| compound | space group | functional | result |
|---|---|---|---|
| Al6CoNiRu | P3m1, no. 156 | SevenNet-l3i5 (machine-learned potential) | shear modulus (Hill average) 18.93 GPa; Young's modulus (Hill average) 53.49 GPa; elastic constant C11 121.8 GPa; elastic constant C12 85.12 GPa; elastic constant C13 90.54 GPa; elastic constant C33 149.4 GPa |
| YOBiS2 | P4/nmm | r2SCAN+D3(BJ) | shear modulus (Hill average) 32.27 GPa; Young's modulus (Hill average) 84.27 GPa; elastic constant C11 162.6 GPa; elastic constant C12 64.92 GPa; elastic constant C13 34.80 GPa; elastic constant C33 92.99 GPa |
| Sn4Ge9Si3 | P3m1 | PET-OMAD-S (machine-learned potential) | shear modulus (Hill average) 30.63 GPa; Young's modulus (Hill average) 78.15 GPa; elastic constant C11 100.4 GPa; elastic constant C12 39.55 GPa; elastic constant C13 31.56 GPa; elastic constant C33 116.3 GPa |
| InS | P63/mmc | PET-OMat-S+D3(BJ) (machine-learned potential) | shear modulus (Hill average) 17.79 GPa; Young's modulus (Hill average) 44.81 GPa; elastic constant C11 75.28 GPa; elastic constant C12 22.86 GPa; elastic constant C13 12.52 GPa; elastic constant C33 44.76 GPa |
| niobium digermanide (NbGe2) | Cmcm, no. 63 | PET-OMAD-S (machine-learned potential) | shear modulus (Hill average) 50.48 GPa; Young's modulus (Hill average) 134.5 GPa; energy relative to the Fddd structure 143.8 meV/atom; Poisson's ratio (Hill average) 0.333; longitudinal speed of sound in a polycrystal 4.979 km/s; transverse speed of sound in a polycrystal 2.493 km/s |
| AlBiInP | Pmm2, no. 25 | PET-MAD-S 1.6 (machine-learned potential) | shear modulus (Hill average) 25.21 GPa; Young's modulus (Hill average) 65.40 GPa; Poisson's ratio (Hill average) 0.297; longitudinal speed of sound in a polycrystal 3.962 km/s; transverse speed of sound in a polycrystal 2.129 km/s; elastic Debye temperature 231.7 K |
| O4SiW | I-4m2, no. 119 | PET-OMat-S (machine-learned potential) | shear modulus (Hill average) 22.13 GPa; Young's modulus (Hill average) 57.27 GPa; highest zone-centre vibration of the computed cell 1018 cm⁻¹; Poisson's ratio (Hill average) 0.294 |
| ZnWO4 | P2/c | rVV10 | shear modulus (Hill average) 48.65 GPa; Young's modulus (Hill average) 131.3 GPa; Poisson's ratio (Hill average) 0.350; longitudinal speed of sound in a polycrystal 5.260 km/s; transverse speed of sound in a polycrystal 2.530 km/s |